{"formula": "Ca2O6ScTa", "sg": "P2_1/c", "xc": "r²SCAN", "average volume per atom [Å³/atom]": 12}
{"formula": "mcbirneyite (copper(II) orthovanadate)", "xc": "r2SCAN+U+rVV10", "E_form [eV atom⁻¹]": -1.6}
{"formula": "Ge2TaZr2", "sg": "P4/mbm", "case": "(211) face", "xc": "r²SCAN", "specific surface energy [J m⁻²]": 1.9}
{"formula": "strontium orthosilicate", "sg": "Pnma", "case": "(301) face", "xc": "r²SCAN", "specific surface energy [J m⁻²]": 1.0}
{"formula": "Sc11Cu4Al9", "sg": "Cmmm", "xc": "r²SCAN", "bulk modulus B [GPa]": 88}
{"formula": "Ag3Sb4Tm3", "sg": "I-43d", "xc": "r²SCAN", "E_form [eV atom⁻¹]": -0.6}
{"formula": "Cd3P3Pr", "sg": "P6_3/mmc", "xc": "r²SCAN", "shear modulus [GPa]": 35, "E [GPa]": 90}
{"formula": "Al4C4Zr", "sg": "P-3m1", "case": "point defect B_i", "xc": "r²SCAN", "binding energy Eb of one inserted B atom [eV]": 0.35, "relaxation volume Ω_rel of an interstitial boron atom [Å³]": 1.1, "change in total cell magnetisation on addition of one boron atom [μ_B]": 0.00}
{"formula": "Cd8GeOSb14Si8", "sg": "C2", "case": "spin-paired calculation", "xc": "HSEsol", "E_form [eV atom⁻¹]": 0.0}
{"formula": "As4Ga2SiZn", "sg": "I-42m", "xc": "r2SCAN+rVV10", "average volume per atom [Å³/atom]": 22}
{"formula": "Lu4O9Ra3", "sg": "R-3", "xc": "r2SCAN+rVV10", "crystallographic density Dx [g cm⁻³]": 9.64, "energy above the lowest-energy combination of other phases [meV atom⁻¹]": -47, "cohesive energy [eV atom⁻¹]": 6.56}
{"formula": "ordered Zr0.8Ti0.2N", "sg": "I4/m", "xc": "r²SCAN", "crystallographic density Dx [g cm⁻³]": 6.91, "energy above the lowest-energy combination of other phases [meV atom⁻¹]": 49, "cohesive energy [eV atom⁻¹]": 7.04, "DOS(EF) [per eV per atom]": 0.37}
{"formula": "Ag2GeS2Se", "sg": "Cmc2_1", "xc": "r2SCAN+rVV10", "crystallographic density Dx [g cm⁻³]": 5.17, "energy above the lowest-energy combination of other phases [meV atom⁻¹]": 19, "cohesive energy [eV atom⁻¹]": 3.47}
{"formula": "N4ScZr3", "sg": "Pm-3m", "xc": "GGA-PBEsol", "shear modulus [GPa]": 172, "E [GPa]": 423}
{"formula": "AgBr4Sb", "sg": "C2/c", "xc": "G0W0 with spin-orbit coupling", "calculated Eg [eV]": 3.1}
{"formula": "K2Pd2Sn", "sg": "P-3m1", "xc": "r²SCAN", "bulk modulus B [GPa]": 15}
{"formula": "Cu2Se2SiTe2Zn", "sg": "C2", "xc": "r²SCAN", "bulk modulus B [GPa]": 62}
{"formula": "ordered CuGa0.5Al0.5Te2", "sg": "I-4", "case": "(100) face", "xc": "the study of adsorption in HSE06 (starting from r2SCAN's structures)", "E_ads of CO (HSE06) [eV]": -0.87}
{"formula": "hexagonal GaMn3", "case": "(30-31) face", "xc": "r²SCAN", "work function φ [eV]": 4.3}
{"formula": "O8SnTiZr2", "sg": "P2", "xc": "the study of doping limits (r2SCAN, against HSE06's band edges)", "n-type doping limit below the CBM [eV]": 0.32}
{"formula": "AuHf8Mg15O32", "sg": "P1", "xc": "r²SCAN", "crystallographic density Dx [g cm⁻³]": 5.77, "energy above the lowest-energy combination of other phases [meV atom⁻¹]": 121, "cohesive energy [eV atom⁻¹]": 6.16}
{"formula": "Sb2AsS2", "sg": "C2/m", "xc": "HSE06", "calculated Eg [eV]": 0.7}
{"formula": "CGa2Ti6", "sg": "P-3m1", "xc": "r²SCAN", "shear modulus [GPa]": 75, "E [GPa]": 188}
{"formula": "BaCuNdTe3", "sg": "Cmcm", "xc": "HSE06", "remark": "4f levels left out", "calculated Eg [eV]": 1.2}
{"formula": "Sc2BC2", "sg": "I4/mmm", "xc": "GGA-PBEsol", "bulk modulus B [GPa]": 148}
{"formula": "K2MgO4Sn", "sg": "I-4", "xc": "r²SCAN", "average volume per atom [Å³/atom]": 17}
{"formula": "As12Be8P4Si7W", "sg": "P1", "xc": "r²SCAN", "E_form [eV atom⁻¹]": -0.2}
{"formula": "LaAsS", "sg": "Pnma", "xc": "r2SCAN+rVV10", "shear modulus [GPa]": 50, "E [GPa]": 124}
{"formula": "BaLa2O5Zn", "sg": "I4/mcm", "case": "(112) face", "xc": "band alignment (HSE06, as a correction to r2SCAN)", "remark": "about 1.0 eV more on a face of like energy", "conduction-band discontinuity ΔEC with respect to GaN (HSE06 hybrid functional) [eV]": 2.36}
{"formula": "AuLa3N", "sg": "Pnma", "case": "(120) face", "xc": "r²SCAN", "work function φ [eV]": 2.5}
{"formula": "trititanium pentoxide", "sg": "C2/m", "case": "(001) face", "xc": "r²SCAN", "CO adsorption energy using the regularized-restored SCAN (r²SCAN) functional [eV]": -0.741}
{"formula": "K2SO3", "sg": "P-3m1", "xc": "HSE06", "calculated minimum direct band gap [eV]": 6.57}